Compound & Theory & Remark & Result \\
\hline
gas-phase reaction TaCl4(NHMe) → TaHCl4 + HN=CH2 & transition-state theory on CCSD(T)//PBE0-D3(BJ) & not checked against measurements; the saddle lies below the separated products & log10 of the high-pressure rate constant in s⁻¹ (400 °C) -1.5 \\
gas-phase reaction AlMe2Et → AlHMe2 + C2H4 & transition-state theory on CCSD(T)//PBE0-D3(BJ) & not checked against measurements & log10 of the high-pressure rate constant in s⁻¹ (300 °C) -0.3; log10 of the high-pressure rate constant in s⁻¹ (400 °C) 1.6 \\
gas-phase reaction NiHI → Ni + HI & transition-state theory on CCSD(T)//PBE0-D3(BJ) & not checked against measurements; the saddle lies below the separated products; spin-orbit coupling is treated only roughly; a ground state's spin is unsure; a large T1 diagnostic; the program warned about an electronic state & log10 of the high-pressure rate constant in s⁻¹ (200 °C) -5.9; log10 of the high-pressure rate constant in s⁻¹ (300 °C) -2.3; log10 of the high-pressure rate constant in s⁻¹ (400 °C) 0.1 \\